formula  symmetry  functional  cell parameter a [Å]  unit cell dimension c [Å]
ordered InAs₀.₃₇₅Sb₀.₆₂₅  R3m  DFT (r2SCAN)  4.521  88.57